Calculated properties

TaRh3 [P63/mmc]
functional: r²SCAN
formation energy per atom: -0.62 eV per atom

Mg₂ZrPbO₆ [No. 146]
functional: LDA
remark: doubtful: it includes the strain energy of another functional's geometry
formation energy per atom: -2.69 eV per atom

LiYbRhSb [No. 216]
functional: r²SCAN
formation energy per atom: -0.76 eV per atom

Cr₃Mn₄ [No. 139]
functional: r²SCAN+rVV10
remark: doubtful: it includes the strain energy of another functional's geometry
formation energy per atom: 0.39 eV per atom

CaCdZn₂O₄ [No. 156]
functional: PBEsol+D3(BJ)
remark: doubtful: it includes the strain energy of another functional's geometry
formation energy per atom: -1.64 eV per atom

MgPb₃Hg₂Te₆ [No. 5]
functional: r²SCAN
formation energy per atom: -0.34 eV per atom

TeAsCl [P3m1]
functional: LDA
formation energy per atom: -0.44 eV per atom

HfNb₂P [No. 63]
functional: r²SCAN
formation energy per atom: -0.85 eV per atom

TeSe [F-43m]
functional: PBEsol
formation energy per atom: 0.49 eV per atom

SrNa₂S₂ [No. 164]
functional: MS0
formation energy per atom: -1.67 eV per atom

HfAsO₄F [No. 12]
functional: HSE06
formation energy per atom: -2.57 eV per atom

Mg₂SnSe₄ [No. 121]
functional: PBEsol
formation energy per atom: -0.79 eV per atom

Cs4CdZnGe2 [C2/m]
functional: r²SCAN
formation energy per atom: -0.20 eV per atom

CoPt₃Ni₄ [No. 12]
functional: PBEsol
formation energy per atom: -0.03 eV per atom

NbIrCuAl [P42/mmc]
functional: SCAN
remark: doubtful: it includes the strain energy of another functional's geometry
formation energy per atom: -0.48 eV per atom

HgGa4As4Se [R3m]
functional: PBEsol
formation energy per atom: -0.29 eV per atom

Nb₂VS₄Te₂ [No. 156]
functional: rev-vdW-DF2
formation energy per atom: -0.88 eV per atom

Ac₂SeH₄ [No. 166]
functional: HSE06
formation energy per atom: -1.12 eV per atom

Ir3Si2 [P-3m1]
functional: r²SCAN
formation energy per atom: -0.68 eV per atom

SrBi₂S₄ [No. 63]
functional: PET-MAD-S 1.6 (machine-learned potential)
formation energy per atom: -1.04 eV per atom

Sr₄Hf₃O₁₀ [No. 139]
functional: PBEsol
formation energy per atom: -3.40 eV per atom

MoNi3 [Pm-3n]
functional: LDA
remark: doubtful: it includes the strain energy of another functional's geometry
formation energy per atom: -0.07 eV per atom

MgCu₄In [No. 216]
functional: vdW-DF-cx
remark: doubtful: it includes the strain energy of another functional's geometry
formation energy per atom: -0.12 eV per atom

Ca₃MgSi₆ [No. 6]
functional: MACE-MPA-0 (machine-learned potential)
remark: doubtful: it relaxed to a cell whose proportions differ from the given one's by over 8%
formation energy per atom: -0.10 eV per atom